hexagonal lanthanum(III) oxide (P$\bar{3}$m1), point defect Mo$_{\mathrm{i}}$
functional: HSE06
remark: a lower state may be missing; this method missed its lab check on levels
0–0 transition energy for electron capture starting from charge state +4: 3.07 eV
E$_{rel}$ (e⁻ capture at q = +4): 2.49 eV
⟨ħω⟩ (e⁻ capture, initial q = +4): 36 meV
lower limit on the Huang–Rhys factor for electron capture by a center of charge +4: 69.0
classical CC-diagram barrier to nonradiative electron trapping by a defect of charge +4: 0.03 eV

cubic Y2O3 (Ia-3), interstitial Cu
functional: r²SCAN with HSE06 band edges
remark: a lower state may be missing; the carriers may be the host's own
0–0 transition energy for electron capture starting from charge state +2: 4.32 eV
E$_{rel}$ (e⁻ capture at q = +2): 1.61 eV
emission FWHM at 300 K for electron capture in charge state +2: 0.76 eV

wurtzite zinc(II) oxide (P6$_{3}$mc), point defect Cr$_{\mathrm{Zn}}$
functional: HSE06
remark: this method missed its lab check on levels
zero-phonon transition energy for hole capture by the q = +1 defect: 1.49 eV
E$_{rel}$ (h⁺ capture at q = +1): 1.18 eV
mean energy of the phonons coupled to hole capture by a centre of charge +1: 68 meV
lower-bound Huang-Rhys factor for capture of a hole by the defect with charge +1: 17.3
classical barrier for nonradiative hole capture in charge state +1: 0.02 eV

4H-SiC (P63mc), Er on Si's site, on the 2a site with 4 C neighbours at a mean 1.88 Å
functional: r²SCAN with HSE06 band edges
remark: this method missed its lab check on levels
0–0 transition energy for electron capture starting from charge state 0: 2.22 eV
E$_{rel}$ (e⁻ capture at q = 0): 0.36 eV
⟨ħω⟩ (e⁻ capture, initial q = 0): 67 meV
lower limit on the Huang–Rhys factor for electron capture by a center of charge 0: 5.4
classical CC-diagram barrier to nonradiative electron trapping by a defect of charge 0: 2.40 eV
emission FWHM at 300 K for electron capture in charge state 0: 0.40 eV

B-tantalum(V) oxide, point defect C$_{\mathrm{Ta}}$
functional: r²SCAN with HSE06 band edges
remark: this method missed its lab check on levels
0–0 transition energy for electron capture starting from charge state 0: 3.62 eV
E$_{rel}$ (e⁻ capture at q = 0): 1.42 eV
⟨ħω⟩ (e⁻ capture, initial q = 0): 60 meV
lower limit on the Huang–Rhys factor for electron capture by a center of charge 0: 23.9
classical CC-diagram barrier to nonradiative electron trapping by a defect of charge 0: 0.85 eV
emission FWHM at 300 K for electron capture in charge state 0: 0.76 eV

zinc-blende GaAs (F-43m), interstitial Pt
functional: DD-RSH-CAM
remark: a lower state may be missing; this method missed its lab check on levels
0–0 transition energy for electron capture starting from charge state +1: 1.41 eV

InAl7N8 (Cm), interstitial Ni, an ordered alloy
functional: HSE06
remark: a lower state may be missing; this method missed its lab check on levels
0–0 transition energy for electron capture starting from charge state +2: 2.71 eV
E$_{rel}$ (e⁻ capture at q = +2): 1.06 eV
⟨ħω⟩ (e⁻ capture, initial q = +2): 63 meV
classical CC-diagram barrier to nonradiative electron trapping by a defect of charge +2: 0.64 eV
vertical emission energy for radiative electron capture by the +2 state: 1.65 eV
emission FWHM at 300 K for electron capture in charge state +2: 0.67 eV

tetragonal zirconium oxide, point defect Ni$_{\mathrm{i}}$
functional: DD-RSH-CAM
remark: a lower state may be missing; this method missed its lab check on levels
zero-phonon transition energy for hole capture by the q = +1 defect: 5.24 eV
E$_{rel}$ (h⁺ capture at q = +1): 1.47 eV
mean energy of the phonons coupled to hole capture by a centre of charge +1: 57 meV
lower-bound Huang-Rhys factor for capture of a hole by the defect with charge +1: 26.0
classical barrier for nonradiative hole capture in charge state +1: 2.42 eV
photoluminescence peak energy for radiative recombination of a valence-band hole with the defect in charge state +1: 3.77 eV

ordered Sc$_{0.125}$Al$_{0.875}$N (Cm), point defect Ni$_{\mathrm{Al}}$, ordered alloy, Wyckoff position 2a, coordinated by 4 N at an average distance of 1.91 Å
functional: DD-RSH-CAM
remark: this method missed its lab check on levels
0–0 transition energy for electron capture starting from charge state 0: 3.91 eV
E$_{rel}$ (e⁻ capture at q = 0): 0.85 eV
⟨ħω⟩ (e⁻ capture, initial q = 0): 84 meV
lower limit on the Huang–Rhys factor for electron capture by a center of charge 0: 10.1
classical CC-diagram barrier to nonradiative electron trapping by a defect of charge 0: 2.76 eV
vertical emission energy for radiative electron capture by the 0 state: 3.06 eV

germanium-I, point defect Pd$_{\mathrm{Ge}}$
functional: r²SCAN with HSE06 band edges
remark: an unsure finite-size correction; this method missed its lab check on levels
zero-phonon transition energy for hole capture by the q = -1 defect: 0.46 eV
E$_{rel}$ (h⁺ capture at q = -1): 0.11 eV
mean energy of the phonons coupled to hole capture by a centre of charge -1: 23 meV
lower-bound Huang-Rhys factor for capture of a hole by the defect with charge -1: 4.7
classical barrier for nonradiative hole capture in charge state -1: 0.29 eV
spectral width of the emission at T = 300 K (h⁺ capture, initial q = -1): 0.18 eV

zinc-blende GaP (F-43m), Ni on Ga's site
functional: r²SCAN with HSE06 band edges
remark: this method missed its lab check on levels
0–0 transition energy for electron capture starting from charge state 0: 1.60 eV
E$_{rel}$ (e⁻ capture at q = 0): 0.22 eV
⟨ħω⟩ (e⁻ capture, initial q = 0): 28 meV
lower limit on the Huang–Rhys factor for electron capture by a center of charge 0: 7.7
classical CC-diagram barrier to nonradiative electron trapping by a defect of charge 0: 2.20 eV
emission FWHM at 300 K for electron capture in charge state 0: 0.26 eV

cubic diamond (carbon), point defect Mg$_{\mathrm{i}}$
functional: r²SCAN with HSE06 band edges
remark: the carriers may be the host's own; a lower state may be missing; an unsure finite-size correction
0–0 transition energy for electron capture starting from charge state +2: 3.04 eV
E$_{rel}$ (e⁻ capture at q = +2): 1.22 eV
⟨ħω⟩ (e⁻ capture, initial q = +2): 49 meV
lower limit on the Huang–Rhys factor for electron capture by a center of charge +2: 25.2
classical CC-diagram barrier to nonradiative electron trapping by a defect of charge +2: 0.67 eV
emission FWHM at 300 K for electron capture in charge state +2: 0.67 eV